DFT results

- amorphous Ga-Zn-O with Ga:Zn = 1:1, O atom (bonded to 2 Ga and 2 Zn; 2.90 Å from the defect) at an O vacancy holding one H (charge -1; as H on metal; the missing O was bonded to 1 Ga and 2 Zn; nearest metals Zn at 1.5 Å, Zn at 2.1 Å, Ga at 2.7 Å, Ga at 2.9 Å and Ga at 3.4 Å): DFT-r2SCAN (remark: such values missed their lab check; a learned potential made the glass; metals trap two of the electrons) electric quadrupole coupling constant C_Q of the O-17 nucleus 3.43 MHz, η (EFG) 0.23
- tetragonal SrTiO₃(001) with TiO₂ termination, initially bare, after uptake of 9.9 HF/nm², removal of one surface atom as TiF4(g), cell area 1.21 nm²: HSE06//r2SCAN+rVV10 (remark: not checked against measurements; a rebuilt layer, which a real surface needn't reach; an upper bound) ΔE_removal at the most favorable site found, with any ligands drawn from the surface 3.72 eV
- Mo (#229), cleavage fracture on a (100) plane decorated with In_Mo substitutional defects, In areal density 2.52 nm⁻², i.e. 1 per 4 in-plane primitive cells, uncharged cell, interlayer spacing 1.58 Å at the cut: r2SCAN+rVV10 on r2SCAN geometries (remark: not checked against measurements; r2SCAN probably overstates the clean faces' magnetism) change in work of separation per In solute atom vs. the undoped crystal, without surface relaxation -2.86 eV, maximum traction under rigid separation (estimated at the r2SCAN peak-traction opening) 38.9 GPa, relative shift of the maximum traction from the pure-crystal value, estimated at the opening of maximum traction in r2SCAN -12.8 %
- rutile TiO₂ with 2 Ti replaced by Sc and 1 oxygen vacancy in a supercell of 8 formula units, film orientation: (101), in-plane lattice: clamped to MoO₂, space group: P1, configuration: lowest in energy found: r2SCAN+rVV10 (remark: not checked against measurements; the film keeps a shear from its dopants' order) strain applied to the film plane via the basal-plane lattice parameter (tension positive) 4.55 %, in-plane film strain due to the mismatch in c (positive if tensile) -8.97 %